DFT results

monoclinic V4CrW intermetallic (P2/m) was studied in N12, where its volume equals 13 Å³ per atom.
Within PBEsol, neutral Al on the Ti site (AlTi) (6-fold site) in rhombohedral hafnium titanium aluminum carbide Hf2Ti3Al2C3 (R-3m) (40-site supercell, all Δμ = 0 relative to the elemental phases) is found to have a ΔE_f of 3.0 eV.
The (110) surface of HfCoNiIn (F-43m) (4.4 Å film) was studied in r2SCAN, where its net magnetization equals 0.1 Bohr magnetons per atom.
Within LDA, a (10-10) slab of trigonal IrCo intermetallic (P-3m1) (9.2-Å-thick slab) is found to have a DOS within ~0.2 eV of E_F of 1.430 states/eV per atom, a spin polarization ratio near the Fermi energy of -21.64 % and a maximum atom-resolved spin moment of 1.725 μ_B.
Gd2O3 (Ia-3) was studied in r2SCAN, where its maximum atom-resolved spin moment equals 6.920 μ_B.
Within HSE06, a neutral vacant Sr site (VSr) in tetragonal strontium ruthenium silver phosphide SrRuAgP (P4/nmm) (32-site supercell, all Δμ = 0 relative to the elemental phases) (remark: doubtful: it includes the strain energy of another functional's geometry) is found to have a ΔE_f of 2.4 eV.
Within LDA, a sheet of rhombohedral ScHCl (R-3m) (2 monolayers) is found to have an electron work function of 4.1 eV.
Mo2WPt6CuNi2 (Cmmm) was studied in HSE06, where its computed band gap equals 0.0 eV.